Computed values

rhenium (Re) in P6$_3$/mmc, #194, freestanding [2$\bar{1}$$\bar{1}$0]-oriented nanowire, 0.74 nm in diameter,, 8 atoms per unit cell, T = 300 K, transport along the wire axis
functional: PBEsol + non-self-consistent spin-orbit coupling on rescaled r²SCAN geometries
remark: not checked against measurements; partly reconstructed from the ideal cut
ballistic conductance: 6.44 G₀
ballistic conductance per cross-sectional area: 1.18 ×10¹⁵ S/m²
ratio to the bulk's ballistic conductance per area: 1.21
ratio to the bulk's conductivity (at the same constant relaxation time): 1.31

Ca-doped m-Hf$_{0.25}$Zr$_{0.75}$O$_2$ (P21/c), 6.25 cat% Ca, with 3.12% compensating O vacancies, fully relaxed, single Zr$_{23}$Hf$_7$Ca$_2$O$_{62}$ SQS
functional: PBEsol
remark: not checked against measurements
mean optical permittivity: 5.07

an extra O atom in amorphous W2N, mean over cells, no tunneling
functional: PBEsol + harmonic transition-state theory on rescaled r²SCAN geometries and vibrations
remark: not checked against measurements; a site's energy may be too low, if the glass itself settled; a cell of the glass isn't fully settled; the settled glass's own saddles weren't calculated, which makes the barrier unsure; a most stable site has a host atom moved to another place, and a lower one may have been missed; the glass itself settled at a site, which makes this unsure; one hop may have a higher saddle; for H in metallic glasses such barriers are mostly above the measured ones; a learned potential made the glass; may be off by several orders of magnitude
log10 of the diffusivity in m²/s (25 °C): -57.6
log10 of the diffusivity in m²/s (100 °C): -47.3
log10 of the diffusivity in m²/s (400 °C): -29.2

α-Al2O3 in R-3c, Ga on Al's site next to interstitial Cu, charge +3, spin 1, about C1 symmetry, nucleus: O with 4 Al at 1.91 to 2.12 Å and 1 Cu at 1.92 Å, 1.92 Å from the atom with the most spin, the higher in isotropic coupling's size of 2 such
functional: r²SCAN on HSE06 geometries
remark: in a test radical the isotropic part was over 25% off the all-electron value
isotropic ¹⁷O hyperfine coupling a: -22.0 MHz
axial ¹⁷O hyperfine coupling b (A∥ = a + 2b): -15.1 MHz

dinickel silicide (Ni$_2$Si) in Pnma, #62, Ge dissolved, rich limits from the elemental reference phases or the onset of spontaneous vacancy formation, neglecting secondary compound phases
functional: PBEsol on r²SCAN geometries
remark: the same calculation in r2SCAN missed its lab check
equilibrium activation energy of diffusion by Ni vacancies, from its most stable site (Ni-rich): 5.54 eV
equilibrium activation energy of diffusion by Ni vacancies, from its most stable site (Si-rich): 1.80 eV

β-gallium oxide in C2/m, #12, substitutional calcium on the gallium site (CaGa), charge 0, spin 1/2, on the Ga site with 6 O at a mean 2.00 Å, about C1 symmetry, nucleus: Ga with 6 O at 1.94 to 2.08 Å, 4.41 Å from the atom with the most spin
functional: r²SCAN on HSE06 geometries
remark: the isotropic part lacks core polarization; in a test radical the isotropic part was over 25% off the all-electron value
isotropic ⁶⁹Ga hyperfine coupling a: -13.3 MHz
axial ⁶⁹Ga hyperfine coupling b (A∥ = a + 2b): 0.78 MHz

silver (Ag) in Fm$\bar{3}$m, #225, interstitial carbon atom paired with a lattice vacancy ($\mathrm{C_{i}}$–$\mathrm{V_{Ag}}$)
functional: PBEsol + defect scattering theory
residual resistivity in the dilute limit: 10.1 μΩ cm per at.%

Mg3CdTe4 in P-43m, interstitial Pt, an ordered alloy
functional: r²SCAN+rVV10 with HSE06 band edges
remark: a lower state may be missing; spin-orbit coupling matters here, and is left out; less sure for a partly filled d or f shell; the host's gap may be too narrow
transition level above valence band (+1/0): 0.72 eV
transition level below conduction band (+1/0): 2.03 eV